First-principles data

Compound & System & Functional & C vibrational frequency (lower of two transverse modes, frozen lattice) [1/cm] & C local vibrational mode (LVM) frequency, higher of two normal to the migration path, host frozen [1/cm] \\
\hline
transition state for C diffusion into Si-terminated ZrSi$_2$(021) & axes c < a < b, 1.6 C atoms/nm², between its most stable site up to 2.58 Å deep and that 2.58 to 5.16 Å deep & rev-vdW-DF2 & 433 & 792 \\